First-principles data

r²SCAN gives the (101) orthorhombic Rb$_{3}$AuO surface [Pnma] a surface formation energy of 0.2 J m⁻².
r²SCAN predicts that the (010) orthorhombic AgSbTeO$_{6}$ surface [Imma] (remark: may be polar) has a surface formation energy of 1.1 J m⁻².
r²SCAN predicts that the (02-21) surface of Y6ZnGe2S14 [P3] has a surface formation energy of 0.7 J m⁻².
r²SCAN gives the (321) cubic Cs$_{4}$AgI$_{3}$ surface [Im-3m] a surface formation energy of 0.1 J m⁻².
r2SCAN+rVV10 gives the (1-10) triclinic Cs$_{10}$CrO$_{5}$(N$_{3}$)$_{5}$F surface [P1] (ISPIN = 1) (remark: perhaps lowered by a distortion) a surface formation energy of 0.3 J m⁻².
r²SCAN predicts that the (210) surface of Mo3Fe2C [P4132] has a surface formation energy of 2.8 J m⁻².
r²SCAN gives the (121) orthorhombic YCrRu surface [Imma] a surface formation energy of 1.6 J m⁻².
r²SCAN gives the (10-13) facet of trigonal Cs2RbK6P3 [P-3m1] a surface formation energy of 0.2 J m⁻².
r²SCAN gives the (010) surface of Lu2Ta3ReRu8OsSn5 [P1] a surface formation energy of 2.2 J m⁻².
PBEsol gives the (102) surface of CoZn [Pnma] a surface formation energy of 1.8 J m⁻².
PBEsol gives the (310) surface of Ti4MnAl3 [P4/mmm] a surface formation energy of 2.1 J m⁻².
r²SCAN predicts that the (112) surface of Mn3Co4Ge [P4/mmm] has a surface formation energy of 2.2 J m⁻².
r2SCAN+rVV10 predicts that the (103) surface of BaCu2Te2 [I4/mmm] has a surface formation energy of 0.4 J m⁻².
r2SCAN+rVV10 gives the (01-12) rhombohedral Ru$_{2}$SeS$_{3}$ surface [R-3] (remark: may be polar) a surface formation energy of 1.7 J m⁻².
r²SCAN gives the (331) surface of NbMnFeAl [F-43m] a surface formation energy of 2.2 J m⁻².
r²SCAN predicts that the (010) monoclinic Co$_{4}$As$_{11}$Te surface [Cm] has a surface formation energy of 0.9 J m⁻².
r²SCAN predicts that the (001) surface of Nb15Al3Sn2 [P-4m2] has a surface formation energy of 2.0 J m⁻².
r²SCAN predicts that the (113) orthorhombic LaFe$_{5}$P$_{3}$ surface [Cmcm] has a surface formation energy of 1.4 J m⁻².
r2SCAN+rVV10 gives the (100) orthorhombic B$_{3}$AsP$_{2}$ surface [Imm2] a surface formation energy of 2.1 J m⁻².
r²SCAN predicts that the (100) surface of TaNb2N5 [Cmcm] has a surface formation energy of 1.3 J m⁻².
r²SCAN gives the (131) orthorhombic Zr$_{4}$O surface [Cmce] a surface formation energy of 1.9 J m⁻².
r²SCAN predicts that the (01-13) trigonal Pt$_{3}$AlO$_{2}$ surface [P-3m1] has a surface formation energy of 1.6 J m⁻².
r²SCAN predicts that the (11-1) monoclinic MoMn$_{4}$C$_{2}$ surface [C2/c] has a surface formation energy of 2.0 J m⁻².
r²SCAN predicts that the (10-11) hexagonal FeNiP surface [P-62m] has a surface formation energy of 1.6 J m⁻².